Crystal, Space group, Case, Method, Remark, Density of states within about 0.4 eV of the Fermi level [states/eV per atom]
Yb₂Ni₁₂P₇, P6̄, "Se_P (3-fold site), site fraction 1/14", r²SCAN, "doubtful: the average over energy may be far from the value at the Fermi level itself, and can even change the other way", 1.174
CaCuO2, P4/mmm, "W substituting for Ca, 25% W", r2SCAN+SOC, -, 0.418
Hf3Zr3TaN8, R-3m, "neutral Ta-on-Hf antisite, 30-atom cell", HSE, -, 0.250
V₅Ga₂Si, I4/mcm, "Al_Ga, 25% Al doping", r²SCAN, -, 0.560